Simulation summary

[DFT (r2SCAN)] YCdInS4 (Imma), neutral Y vacancy, Y-rich: defect formation energy without geometry optimisation = 10.54 eV, change in net magnetic moment = 1 μB
[DD-RSH-CAM] orthorhombic CaIn₂S₄ (Cccm), S monovacancy (VS), site 8k at 0.25 0.25 0.18 (remark: further charges may be stable): (0/2+) defect level above the top of the valence band = 1.73 eV, (0/2+) defect level below the bottom of the conduction band = 1.87 eV, (2-/0) defect level above the top of the valence band = 2.89 eV, (2-/0) defect level below the bottom of the conduction band = 0.70 eV
[DFT (r2SCAN)] monoclinic CuBS₂ (P2₁), (100) facet, S termination above Cu: change in distance of the outermost S atoms from the slab midplane on relaxation = 0.16 Å
[DFT (r2SCAN)] double perovskite Ba₂ZnMoO₆, (110) facet, 2 O termination above Ba₂ZnMoO₂: E_SS − E_V (filled surface states) = 0.50 eV, directionally averaged tensile surface stress = 0.6 N/m
[DFT (r2SCAN)] orthorhombic Gd₂HfO₅ (Cmcm), (100) facet, Gd₂HfO₅ termination above Gd₂HfO₅: E_SS − E_V (filled surface states) = 0.21 eV, unoccupied surface-state depth (E_c − E_ss) = 0.29 eV, directionally averaged tensile surface stress = 1.3 N/m
[DFT (r2SCAN)] B-V2O5 (C2/c), neutral V vacancy, V-rich: ΔE_f = 11.54 eV
[r²SCAN+rVV10] monoclinic BaAgScTe₃ (P2₁/m), (100) facet, Ag termination above Te: directionally averaged tensile surface stress = 0.2 N/m
[DFT (r2SCAN)] monoclinic Cu₂TiS₃ (C2/m), (100) facet, Cu termination above S, from the bulk band edges: conduction band minimum below the vacuum level = 4.44 eV
[r²SCAN+rVV10 with HSE06 band edges] LaSbS2Br2 (P21/c), interstitial H: (-/+) defect level above the top of the valence band = 1.74 eV, (-/+) defect level below the bottom of the conduction band = 1.25 eV
[DFT (r2SCAN)] hexagonal perovskite Ba₅Nb₄O₁₅, Ba–Nb exchange defect, charge: 0: formation energy of a close antisite pair = 4.36 eV
[hybrid DFT (HSE06)] rutile SnO₂ (P4₂/mnm), In-on-Sn substitution (InSn): (0/+) defect level above the top of the valence band = 0.27 eV, (0/+) defect level below the bottom of the conduction band = 2.57 eV, (-/0) defect level above the top of the valence band = 0.53 eV, (-/0) defect level below the bottom of the conduction band = 2.31 eV
[DFT (r2SCAN)] orthorhombic Ir₄ZnB₃ (Pmmm), (010) facet, Ir₂ZnB₂ termination above Ir₂B and, on the other side, Ir₂B termination above Ir₂ZnB₂: average surface energy = 2.54 J m⁻², tensile surface stress averaged over both faces and all in-plane directions = 1.5 N/m